First-principles data

Crystal, Symmetry, System, Method, Remark, "Binding energy of the complex (E_F at the CBM, positive = bound) [eV]"
monoclinic HfO2, P21/c, Lu on Hf's site next to Si on Hf's site, HSE06, some electrons of Lu_Hf–Si_Hf(-3) may be the host's own; some electrons of Si_Hf(-2) may be the host's own, -0.17